Q: What does r2SCAN give for SrInClBr2 (space group P21/m) (+2.4% biaxial strain in the (001) plane, other dimensions held) (remark: without LO-TO splitting)?
A: The highest optical phonon frequency at Γ is 175 cm⁻¹.

Task: estimate the PBEsol result for Zr$_{2}$GeSiO$_{8}$ (space group I-4) (remark: without LO-TO splitting).
Answer: highest optical phonon frequency at Γ 836 cm⁻¹

Task: estimate the PBEsol result for Hf$_{2}$AlSi$_{2}$ (space group Immm) (+1.6% biaxial strain in the (010) plane, other dimensions held) (remark: without LO-TO splitting).
Answer: highest optical phonon frequency at Γ 436 cm⁻¹

Task: estimate the r2SCAN result for InAlP$_{2}$ (space group P-4m2) (remark: without LO-TO splitting).
Answer: highest optical phonon frequency at Γ 430 cm⁻¹

Task: estimate the PET-OMAD-S (machine-learned potential) result for CaCdCu$_{4}$O$_{6}$ (space group Pmm2) (-3% biaxial strain in the (100) plane) (remark: without LO-TO splitting).
Answer: highest optical phonon frequency at Γ 618 cm⁻¹

Task: estimate the r2SCAN result for spinel Sn$_{3}$N$_{4}$ (remark: without LO-TO splitting).
Answer: highest optical phonon frequency at Γ 740 cm⁻¹

Q: What does r2SCAN give for TaNbMo$_{8}$ (space group Cmmm) (-1% biaxial strain in the (001) plane) (remark: without LO-TO splitting)?
A: The highest optical phonon frequency at Γ is 276 cm⁻¹.

Task: estimate the r2SCAN result for TaMg4PN6 (space group Cm) (remark: without LO-TO splitting).
Answer: highest optical phonon frequency at Γ 933 cm⁻¹